{"formula": "NaTiO(AsO4)", "sg": "P2_1/c, monoclinic", "xc": "r2SCAN", "field gradient Vzz (Na) [×10²¹ V/m²]": 1.24, "field gradient's asymmetry (Na)": 0.42, "quadrupole coupling size (Na) [MHz]": 3.13, "highest NQR line (Na) [MHz]": 1.61, "field gradient Vzz (Ti) [×10²¹ V/m²]": -9.63, "field gradient's asymmetry (Ti)": 0.18}